A-type La2O3, F incorporated on the O sublattice (F_O), O site with La coordination number 6 and average bond distance 2.73 Å, supercell moment 1 μB for charge 0, 0 μB for charge -1, metastable atomic arrangement for charge -1 by HISS (remark: the host also self-traps holes; such values missed their lab check) -> PL FWHM (0 K, hole capture, initial charge -1) 0.43 eV
alpha-Al2O3, Pt incorporated on the Al sublattice (Pt_Al), M_tot = 1 μ_B at q = 0, M_tot = 2 μ_B at q = -1 by DD-r2SCAN (remark: such values missed their lab check) -> PL band width W(0 K) for electron capture by the 0 state 0.81 eV, PL FWHM (0 K, hole capture, initial charge -1) 0.70 eV
ordered Hf0.5Zr0.5O2 (space group Pc), Sc–vacancy complex (Sc_Hf–V_O), at an O site coordinated by 2 Hf and 1 Zr (mean distance 2.11 Å), magnetic moment 0 μB in charge state +1 and 1 μB in charge state 0 by DD-r2SCAN (remark: the host also self-traps holes; such values missed their lab check) -> PL FWHM (0 K, hole capture, initial charge 0) 0.53 eV
4H-SiC (space group P6_3mc), N–vacancy complex (N_C–V_C), C h site and C k site, spin polarization 0 μB at q=+3, 1 μB at q=+2, metastable atomic arrangement at q=+2 by DD-r2SCAN (remark: the pair isn't bound at some charges; such values missed their lab check) -> PL band width W(0 K) for electron capture by the +3 state 0.37 eV, PL FWHM (0 K, hole capture, initial charge +2) 0.42 eV